Calculated properties

With r2SCAN+U, we obtain for orthorhombic Li$_{5}$MnCl$_{8}$ (Cmmm) a volume of 19.3 Å³ per atom.

With r2SCAN, we obtain for MgTiRh2 (P4/mmm) an electrons per atom (filled shells, Ti 3d) of 2.7, a band centre from the Fermi level (filled shells, Ti 3d) of -3.00 eV, an electrons per atom (filled shells, Rh 4d) of 8.5 and a band centre from the Fermi level (filled shells, Rh 4d) of -3.06 eV.

Calculations on MgSn(BO3)2 (R-3) with r2SCAN yield an elastic constant (C11) of 350 GPa, an elastic constant (C12) of 105 GPa, an elastic constant (C13) of 80.6 GPa, an elastic constant (C33) of 204 GPa, an elastic constant (C44) of 73.0 GPa and an elastic constant (C14) of 21.4 GPa.

Calculations on tetragonal Zr$_{8}$Ir (I4/mmm) with r2SCAN yield a bulk modulus of 104 GPa.

Calculations on monoclinic BaInBrCl$_{2}$ (P2$_{1}$/m) with HSE06 yield a calculated least direct gap of 4.03 eV and a calculated band gap with spin-orbit coupling of 3.97 eV.

With HSE06, we obtain for C16H10O2S (P-1) a calculated band gap of 2.34 eV.

Calculations on tetragonal La$_{2}$Au$_{3}$ZnAl$_{4}$ (P$\bar{4}$m2) with r2SCAN yield an elastic constant (C11) of 169 GPa, an elastic constant (C12) of 44.7 GPa, an elastic constant (C13) of 78.5 GPa, an elastic constant (C33) of 144 GPa, an elastic constant (C44) of 51.3 GPa and an elastic constant (C66) of 35.7 GPa.

Calculations on rhombohedral CsRa$_{2}$Co$_{2}$F$_{9}$ (R3m) with HSE06 yield a sizes of the largest moments within atomic spheres (Co) of 2.62 μB.

Calculations on orthorhombic Sr$_{2}$Rh$_{2}$CuGe$_{3}$ (Amm2) with r2SCAN yield an interband ε2 (0.5 eV) of 31, an interband ε2 (0.75 eV) of 25, an interband ε2 (1 eV) of 21, an interband ε2 (1.25 eV) of 23, an interband ε2 (1.5 eV) of 23 and an interband ε2 (2 eV) of 15.

With r2SCAN, we obtain for Na2CeSbS4 (P2/m) a field gradient Vzz (Sb) of -1.28 ×10²¹ V/m², a field gradient's asymmetry (Sb) of 0.86, a quadrupole coupling size (Sb) of 16.8 MHz and a highest NQR line (Sb) of 4.56 MHz.

Calculations on Ag2SnSe3 (Fdd2) with r2SCAN+rVV10 yield a bulk modulus of 40 GPa.

Calculations on Mg4Pd15Zn (P4/mmm) with r2SCAN yield a field gradient Vzz (Zn) of -0.22 ×10²¹ V/m², a field gradient's asymmetry (Zn) of 0.00, a quadrupole coupling size (Zn) of 0.662 MHz and a highest NQR line (Zn) of 0.199 MHz.

With r2SCAN, we obtain for cubic ScMnZn$_{4}$ (F$\bar{4}$3m) a mean Bader basin volume (Sc) of 11.7 Å³, a mean Bader basin volume (Mn) of 16.1 Å³ and a mean Bader basin volume (Zn) of 16.1 Å³.

Calculations on monoclinic Ca$_{2}$Cu$_{2}$Sn (C2/c) with r2SCAN yield an electrons per atom (filled shells, Cu 3d) of 9.8, a band centre from the Fermi level (filled shells, Cu 3d) of -3.15 eV, an electrons per atom (filled shells, Sn 5s) of 1.7, a band centre from the Fermi level (filled shells, Sn 5s) of -7.63 eV, an electrons per atom (filled shells, Sn 5p) of 4.1 and a band centre from the Fermi level (filled shells, Sn 5p) of -2.42 eV.

Calculations on monoclinic Zr$_{2}$W$_{2}$C$_{3}$ (C2/m) with r2SCAN yield a states at the Fermi level of 0.38 per eV per atom.

Calculations on tetragonal Y$_{2}$RuSnC (P4/mmm) with r2SCAN yield a states at the Fermi level per eV per atom of its element (Y 4d) of 0.27, a states at the Fermi level per eV per atom of its element (Ru 4d) of 0.82, a states at the Fermi level per eV per atom of its element (Sn 5s) of 0.069, a states at the Fermi level per eV per atom of its element (Sn 5p) of 0.37 and a states at the Fermi level per eV per atom of its element (C 2p) of 0.25.

Calculations on cubic Cs$_{2}$LiCmI$_{6}$ (Fm$\bar{3}$m) with HSE06 yield a calculated band gap of 3.98 eV.

Calculations on orthorhombic AsTe$_{5}$ (Cmmm) with r2SCAN+rVV10 yield a permittivity at 633 nm (ε1) of -28 and a permittivity at 633 nm (ε2) of 15.

With r2SCAN, we obtain for trigonal Na$_{3}$AlV$_{2}$O$_{8}$ (P$\bar{3}$m1) a mean Bader charge (Na) of 0.90 e, a mean Bader charge (Al) of 2.61 e, a mean Bader charge (V) of 2.26 e and a mean Bader charge (O) of -1.23 e.

With r2SCAN+rVV10, we obtain for tetragonal Ba$_{2}$Pd$_{3}$AuSb$_{4}$ (P$\bar{4}$m2) a colour CIELAB (L*) of 69, a colour CIELAB (a*) of 7, a colour CIELAB (b*) of 3 and a colour CIELAB (C*) of 8.

Calculations on monoclinic Ra$_{2}$BiTaO$_{6}$ (C2/m) with r2SCAN yield an energy above hull of 0.0 meV/atom, a cohesive energy of 5.73 eV/atom, a density of 9.54 g/cm³ and a formation energy with spin-orbit coupling of -2.657 eV/atom.

Calculations on Rb2PuF6 (P-3m1) with r2SCAN+U yield an electrons per atom (filled shells, F 2p) of 5.5 and a band centre from the valence band top (filled shells, F 2p) of -3.02 eV.

Calculations on orthorhombic La$_{2}$FeNiGe$_{4}$ (Amm2) with r2SCAN yield a nearest neighbours (Ni–Ge) of 2.34 Å, a nearest neighbours (Fe–Ge) of 2.39 Å and a nearest neighbours (La–Ge) of 3.19 Å.

With r2SCAN+U, we obtain for potassium jarosite (KFe$_{3}$(SO$_{4}$)$_{2}$(OH)$_{6}$) a magnetic moment of 0.19 μB per atom.